First-principles data

Fe5Ge (P-3m1, #164) / r²SCAN / E_form -0.1 eV/atom